[r2SCAN meta-GGA] amorphous InGaZnO4, O atom (bonded to 1 Ga and 3 Zn at 1.85 to 2.13 Å), defect-free, quenched sample 6 (remark: such values missed their lab check; a learned potential made the glass): quadrupole coupling C_Q of ¹⁷O = -2.71 MHz, field-gradient asymmetry η = 0.35